initially clean Mo(110) with 21.5 H atoms added per nm², recoil ejection of MoH from the surface, kick along the outward normal to the group MoH as a whole with ligands that it shared with its neighbours, which has 10 Mo-Mo, 3 Mo-H and 1 H-Mo bonds to the surface and whose Mo lies 1.17 Å below the highest atom, 0.84 nm² cell at 0 K, one trajectory after a recoil of 10.29 eV, the departing fragment being the kicked atoms with any ligands that hung on them, less any that have broken away by r2SCAN molecular dynamics -> kinetic energy of the departing fragment along the surface normal at t = 111.9 fs 1.47 eV, kinetic energy of the departing fragment along the surface normal at t = 145.61 fs 0.86 eV, kinetic energy of the departing fragment along the surface normal at t = 187.99 fs 0.60 eV
SiH<sub>2</sub>Cl<sub>2</sub>(ads) → SiHCl<sub>2</sub>(ads) + H(ads) on Si-terminated NiSi<sub>2</sub>(111), CH<sub>2</sub>CHCH<sub>2</sub>-precovered at 5.2 nm⁻², 1.15 nm² cell by RPBE//rev-vdW-DF2 (remark: the surface itself rearranges; the layer has a lower arrangement that the search missed; the barrier may be too high, as the path starts above the reactants' lowest state; the layer rearranges into a higher form than its reference, and a lower one may exist; the search may have missed a lower arrangement of the layer) -> transition-state energy relative to the separately adsorbed products 1.90 eV
Ge/Ce co-substituted Pca2₁ Hf<sub>0.5</sub>Zr<sub>0.5</sub>O<sub>2</sub> (Ge on 6.25% of cation sites, Ce on 6.25% of cation sites), stress-free, one quasi-random Hf14Zr14Ge2Ce2O64 cell, single domain, axis 1 the long one and 3 along the polarization as counted from fluorite by LDA (remark: not checked against measurements) -> elastic stiffness C<sub>44</sub> 78 GPa, elastic stiffness C<sub>55</sub> 71 GPa, elastic stiffness C<sub>66</sub> 109 GPa
reaction Ru(acac)3* → Ru(CH<sub>3</sub>C(O)CHC(CH<sub>2</sub>)O)(acac)2* + H* on Ru(0001) predosed with 5.7 CO per nm², 1.59 nm² cell, acac: acetylacetonate by harmonic transition-state theory on r2SCAN+rVV10//rev-vdW-DF2 (remark: the same calculation in rev-vdW-DF2 missed its lab check on clean surfaces' barriers; any barrier to entering the layer is left out; may be too fast, as any rise to the separated fragments isn't counted) -> log10 of the reactive sticking probability at 300 °C, assuming no blocking by the layer 0.0
Co (P6<sub>3</sub>/mmc, no. 194), P at a vacancy trap site, ferromagnetic, vacancies in equilibrium, under 1 bar of P2, if no compound forms by PBEsol on rescaled RPBE geometries (remark: not checked against measurements; beyond the dilute limit, so only a formal value) -> common logarithm of the equilibrium P-to-host atom ratio in solid solution at 100 °C 25.7, common logarithm of the equilibrium P-to-host atom ratio in solid solution at 400 °C 12.5, common logarithm of the equilibrium P-to-host atom ratio in solid solution at 800 °C 6.5
C (Fd-3m, no. 227), Sn substitutional paired with a Be substitutional (Sn<sub>C</sub>–Be<sub>C</sub>), in its lowest form at each charge by DD-r2SCAN -> relaxation volume of the defect with charge +1, electron chemical potential at the VBM 15.4 Å3, relaxation volume in charge state +1 with the Fermi level at the conduction band minimum 16.3 Å3, minimum dE_f/dε over defect orientations for biaxial tensile strain in the (001) plane, q = +1, E<sub>F</sub> at the VBM -836 meV/%, largest (most positive) strain derivative of the formation energy among defect orientations, (001) biaxial tension, charge state +1, Fermi level at the valence band maximum -789 meV/%, minimum ∂E<sub>form</sub>/∂ε over orientations, uniaxial tension along [110] with lateral relaxation, charge state +1, Fermi level at E<sub>v</sub> -552 meV/%, max ∂E<sub>form</sub>/∂ε for [110] uniaxial stress, tension positive, maximum taken over orientations, charge state q = +1, ε<sub>F</sub> = VBM -276 meV/%
amorphous InGaZnO_x (In/Ga/Zn molar ratio 2/3/1), O atom (bonded to 2 In and 1 Ga; 2.95 Å from the defect) at an O vacancy holding two H (charge +2; as one H on metal and a hydroxyl; the missing O was bonded to 1 In and 2 Ga; nearest metals Ga at 1.9 Å, In at 2.1 Å, Ga at 2.5 Å, In at 3.1 Å and Ga at 3.5 Å) by LAK on r2SCAN geometries (remark: such values missed their lab check; a learned potential made the glass) -> electric quadrupole coupling constant C_Q of the O-17 nucleus 4.93 MHz
Si(100)-(2×1), with one H on each dimer atom, etch step (*Si)2(*SiH)Si• + CH3Cl(g) → (*Si)2(*SiH)SiCl + CH3(g) (the dangling bond taking Cl from CH3Cl), 1.18 nm² cell by r2SCAN+rVV10 -> change in zero-point energy from the adsorbed reactant to the transition state -0.06 eV, ZPE(TS) − ZPE(separated reactants) -0.05 eV, ΔE<sub>ZPE</sub> of adsorption into the pre-reaction state 0.01 eV, ZPE contribution to the overall reaction energy (reactants and products both separated) -0.17 eV